Simulation summary

r2SCAN+U+rVV10 run on (NH4)2CrF5·6H2O (space group P-3c1) finished: volume per atom = 8 A^3/atom
DFT (r2SCAN) run on LaRuY2 (space group Pnma) finished: volume per atom = 28 A^3/atom
r2SCAN+rVV10 run on Br8NpTl2 (space group C2/m) finished: volume per atom = 34 A^3/atom
DFT (r2SCAN) run on NbSnV2 (space group P4/mmm) finished: volume per atom = 17 A^3/atom
DFT (r2SCAN) run on AuPd3Sn2 (space group Pmc2_1) finished: volume per atom = 17 A^3/atom
DFT (r2SCAN) run on WRh6Pt (space group C2/m) finished: volume per atom = 14 A^3/atom
DFT (r2SCAN) run on anti-B-sesquioxide-type Mg3N2 finished: volume per atom = 12 A^3/atom
DFT (r2SCAN) run on CS5Sc5 (space group C2/m) finished: volume per atom = 18 A^3/atom
DFT (r2SCAN) run on Ce2Li3Se6Y (space group C2/m) finished: volume per atom = 25 A^3/atom
DFT (r2SCAN) run on Co2Se8Ta11 (space group Pnnm) finished: volume per atom = 19 A^3/atom
DFT (r2SCAN) run on Ba3In3Al (space group C2/m) finished: volume per atom = 37 A^3/atom
r2SCAN+U run on Br8Na2NpSr (space group P2/m) finished: volume per atom = 35 A^3/atom
DFT (r2SCAN) run on Ta3Nb4W2 (space group C2/m) finished: volume per atom = 17 A^3/atom
DFT (r2SCAN) run on AgC2Na3O6 (space group C2/m) finished: volume per atom = 12 A^3/atom
DFT (r2SCAN) run on HfPd7 (space group I4/mmm) finished: volume per atom = 15 A^3/atom
DFT (r2SCAN) run on Ag3AlZn7 (space group P3m1) finished: volume per atom = 16 A^3/atom